Task: estimate the HSE06 result for a (111)-oriented HgWO4 surface (C2/c, No. 15) (top layer O, then O and O, from the bulk band edges).
Answer: ionization energy 8.26 eV

Q: What does r2SCAN give for a (010)-oriented HgP2 surface (Pna21, No. 33) (top layer P, then Hg, from the bulk band edges)?
A: The ionization energy is 5.16 eV.

Task: estimate the HSE06 result for a (110)-oriented MgSnSb2 surface (I-42d, No. 122) (top layer MgSnSb2, then MgSnSb2, from the bulk band edges).
Answer: ionization energy 5.07 eV

Q: What does HSE06 give for a (11-20) slab of calciotantite (CaTa4O11) (top layer 2 O, then a half layer of O, 2 Ta, 2 O, Ta and 2 O, from the bulk band edges)?
A: The ionization energy is 8.91 eV.

Task: estimate the r2SCAN result for the (010) surface of Sr6Co(CN2)2N3 (P21212) (ending in half a plane of N over C, from the bulk band edges).
Answer: ionization energy 2.81 eV

Task: estimate the HSE06 result for a (001)-oriented KHgSbS3 surface (C2/c, No. 15) (top layer K, then Sb, from the bulk band edges).
Answer: ionization energy 4.82 eV

Q: What does r2SCAN+rVV10 give for a (30-1)-oriented ordered Cd0.5Zn0.5Te surface (Cm, No. 8) (top layer CdZnTe2, then CdZnTe2, from the bulk band edges)?
A: The ionization energy is 5.44 eV.

Task: estimate the HSE06 result for a (11-20)-oriented ZnTeF6 surface (R-3, No. 148) (top layer 2 F, then F, from the bulk band edges).
Answer: ionization energy 8.12 eV

Q: What does HSE06 give for a (010)-oriented InAsO4·H2O surface (P-1, No. 2) (top layer H (out of OH), then O, H, O (out of OH) and In, from the bulk band edges)?
A: The ionization energy is 7.99 eV.

Q: What does HSE06 give for the (110) surface of BaBiO2I (Cmcm) (ending in Ba over I, from the bulk band edges)?
A: The ionization energy is 5.00 eV.

Task: estimate the r2SCAN result for the (010) surface of Y2Ti2O7 (C2/m) (ending in Y over 2 O, from the bulk band edges).
Answer: ionization energy 5.88 eV

Task: estimate the r2SCAN result for a (101)-oriented alpha-Ba2P2O7 surface (top layer Ba, then BaO2 and PO3, from the bulk band edges).
Answer: ionization energy 4.37 eV